DFT results

* MgZn7Ga12 in R-3: r2SCAN meta-GGA colour CIELAB (L*) 94, colour CIELAB (a*) 0.00, colour CIELAB (b*) 0.00, colour CIELAB (C*) 0.00
* La3Au2In4 in C2/m: r2SCAN meta-GGA colour CIELAB (L*) 79, colour CIELAB (a*) 0.00, colour CIELAB (b*) 3, colour CIELAB (C*) 3
* Ag3IF3 in C2/m: r2SCAN meta-GGA colour CIELAB (L*) 53, colour CIELAB (a*) 17, colour CIELAB (b*) 40, colour CIELAB (C*) 43
* Sc3NiC4 in Immm: r2SCAN meta-GGA colour CIELAB (L*) 71, colour CIELAB (a*) 2, colour CIELAB (b*) 7, colour CIELAB (C*) 7
* Cu2PtGa in P4/mmm: r2SCAN meta-GGA colour CIELAB (L*) 79, colour CIELAB (a*) 4, colour CIELAB (b*) 3, colour CIELAB (C*) 5
* SrRuPF in P4/nmm: r2SCAN meta-GGA colour CIELAB (L*) 70, colour CIELAB (a*) -1, colour CIELAB (b*) 6, colour CIELAB (C*) 6
* NdPtSn in P-62m: r2SCAN meta-GGA colour CIELAB (L*) 76, colour CIELAB (a*) 4, colour CIELAB (b*) 4, colour CIELAB (C*) 6
* La2Ni3AgSi4 in P-4m2: r2SCAN meta-GGA colour CIELAB (L*) 73, colour CIELAB (a*) 1, colour CIELAB (b*) 0.00, colour CIELAB (C*) 1
* Ni3Zn7 in C2/m: r2SCAN meta-GGA colour CIELAB (L*) 72, colour CIELAB (a*) 3, colour CIELAB (b*) -5, colour CIELAB (C*) 6
* W2MoB in Cmcm: r2SCAN meta-GGA colour CIELAB (L*) 80, colour CIELAB (a*) 0.00, colour CIELAB (b*) 3, colour CIELAB (C*) 3
* Cr2Al in I4/mmm: r2SCAN meta-GGA colour CIELAB (L*) 77, colour CIELAB (a*) -2, colour CIELAB (b*) -2, colour CIELAB (C*) 3
* In3Te4 in P-43m: r2SCAN+rVV10 colour CIELAB (L*) 63, colour CIELAB (a*) -7, colour CIELAB (b*) -7, colour CIELAB (C*) 10
* Ta3Ni4Si4 in Immm: r2SCAN meta-GGA colour CIELAB (L*) 75, colour CIELAB (a*) -1, colour CIELAB (b*) 1, colour CIELAB (C*) 1
* Sr2InGe in P21/m: r2SCAN meta-GGA colour CIELAB (L*) 73, colour CIELAB (a*) 1, colour CIELAB (b*) -1, colour CIELAB (C*) 2
* Ca2Au4Zn3In in P-4m2: r2SCAN meta-GGA colour CIELAB (L*) 90, colour CIELAB (a*) 0.00, colour CIELAB (b*) 5, colour CIELAB (C*) 5
* NiCu3 in C2/m: r2SCAN meta-GGA colour CIELAB (L*) 84, colour CIELAB (a*) 0.00, colour CIELAB (b*) 4, colour CIELAB (C*) 4